Q: What does WC give for YSc3In2N6 in Pmmm (remark: doubtful: it includes the strain energy of another functional's geometry)?
A: The alloy formation enthalpy from the Pmmm parent compounds Sc2InN3 and Y2InN3 is 31.97 meV atom⁻¹.